At the rVV10 level, a sheet of SnBiSbTe4 (two layers, parallel, Te over a deeper Te) shows a bilayer E_bind per unit area of 0.420 J m⁻².